First-principles data

ordered CdS0.5Se0.5 [R3m] by DFT (LDA) -> E_form -0.4 eV atom⁻¹